With DFT (PBEsol), we obtain for a neutral Sn vacancy in tetragonal SnRu2Zr (P4/mmm) (32-atom simulation cell, with respect to the elemental phases) (remark: doubtful) a formation enthalpy of 3.94 eV.
Calculations on TiAg2F8 (P-3m1) with SevenNet-0 (machine-learned potential) yield an elastic stiffness coefficient c11 of 50.89 GPa, an elastic stiffness coefficient c12 of 79.53 GPa, an elastic stiffness coefficient c13 of 29.97 GPa, an elastic stiffness coefficient c33 of 147.8 GPa and an elastic stiffness coefficient c44 of 5.40 GPa.
With r2SCAN+rVV10+SOC, we obtain for Te substituting for Se (site 1 of 3) in rhombohedral La8As3Se5 (R-3m) (1 out of 10) (remark: doubtful: it includes the strain energy of another functional's geometry) a substitution energy E_sub of 1.07 eV.
Calculations on a neutral Pt-on-Pd antisite (site 1 of 3) in Pt3Pd5 (R-3m) (32-atom cell) with r2SCAN meta-GGA yield a mean radial displacement of the defect's first coordination shell (positive outward) of 0.000 Å and a maximum host-atom displacement Δr_max of 0.004 Å.
Calculations on Zn substituting for As in orthorhombic Pt3La2As (Fmmm) (1 out of 6) with HSEsol yield a density of states within about 0.4 eV of the Fermi energy of 0.383 states/eV per atom.
With r2SCAN meta-GGA, we obtain for Ni substituting for Ru in monoclinic RuLa2Ca2 (P2/m) (1 out of 6) a density of states within about 0.4 eV of the Fermi energy of 0.933 states/eV per atom.
With r2SCAN meta-GGA, we obtain for RhCoP (P4/nmm) a formation energy from the elements of -0.61 eV/atom.
Calculations on the (11-20) surface of PdPt2Sb2 (R-3m) (8.0 Å film) with DFT (PBEsol) yield a density of states within about 0.2 eV of the Fermi energy of 0.515 states/eV per atom.
With MGGAC, we obtain for cubic Mg2Ge(110) surface (d_slab = 13.5 Å) a calculated Eg^dir of 1.230 eV. In the lab, bulk Mg2Ge (Fm-3m) shows a smallest direct gap of 1.64 eV.
With DSH, we obtain for orthorhombic PtFr2Te2 (Immm) a calculated largest Eg near the Fermi energy of 2.248 eV and a calculated HOMO-LUMO energy gap ΔEHL of 2.248 eV.
Calculations on tetragonal CoIr2Mo (I4/mmm) with PBEsol+DMFT yield a highest long-lived on-site d-electron moment in the paramagnetic (PM) phase of 0.590 μ_B, an instantaneous d-shell moment (maximum over sites) of 1.749 μ_B and a QP mass enhancement of 1.514.
With r2SCAN meta-GGA, we obtain for the (100) surface of IrPdGe (P4/nmm) (7.7 Å film) a surface energy σ of 1.52 J m⁻².